Calculated properties

[r2SCAN+rVV10//rev-vdW-DF2] CHNCC(a) → CCNC(a) + H(a) on CoAl(110)-Al/Co (remark: not checked against measurements; the slab's lower magnetic state isn't used): reaction energy (each species adsorbed separately) = -0.25 eV
[HSE06-D3//r2SCAN+rVV10] TiCl4 on clean α-Al2O3(0001), molecular adsorption, coverage 0.73 nm⁻² (remark: not checked against measurements; partly dissociated, with a bond stretched by over 18%): adsorption energy (negative if bound) = -3.72 eV
[r2SCAN+rVV10 with spin–orbit coupling] vanadium on W's site in free-standing monolayer WSSe (Janus 2H) (remark: depends on the cell's size; a carrier spreads over the cell; such values missed their lab check): transition level above valence band (+1/0) = -0.32 eV, transition level below conduction band (+1/0) = 1.90 eV, transition level relative to the vacuum level (+1/0) = -5.74 eV
[HSE06] monoclinic hafnium oxide (space group P21/c), In-for-Hf substitution, M_tot = 2 μ_B at q = +1, M_tot = 1 μ_B at q = 0 (remark: the same atoms are lower as another defect; the host itself traps this carrier about as well): transition level above valence band (+1/0) = 0.37 eV, transition level below conduction band (+1/0) = 5.35 eV
[r2SCAN-D4//ωB97X-D3(BJ)] gaseous N2F2, name: difluorodiazene: adiabatic ionization energy = 12.31 eV
[B2GP-PLYP-D3(BJ)//ωB97X-D3(BJ)] gas-phase dissociative electron attachment e⁻ + SiMe2(OMe)2 → SiMe2(OMe)⁻ + OCH3 (remark: not checked against measurements): thermochemical threshold energy at 0 K = 4.32 eV
[transition-state theory on HSE06-D3(BJ)//r2SCAN+rVV10] SiOCH model surface of methylated a-SiO2 (2.8 Si-CH3/nm², 1.4 OH/nm²), dicarbonyl(cyclopentadienyl)(ethyl)ruthenium adsorbed, 1.45 nm² supercell (remark: not checked against measurements; one patch of a glass that a learned potential made; the slab may have a lower form): Arrhenius activation energy of molecular desorption (250 °C) = 0.73 eV, log10 of the rate constant of molecular desorption in s⁻¹ (150 °C) = 9.6, log10 of the rate constant of molecular desorption in s⁻¹ (250 °C) = 11.3, log10 of the rate constant of molecular desorption in s⁻¹ (350 °C) = 12.4
[r2SCAN+rVV10//rev-vdW-DF2] dissociation of adsorbed C2H6 into C2H5* and H* on Si-terminated NbSi2(10-12) (remark: the same calculation in rev-vdW-DF2 missed its lab check): activation barrier from the adsorbed reactant = 1.10 eV, energy of the transition state relative to the gas-phase reactant = 0.87 eV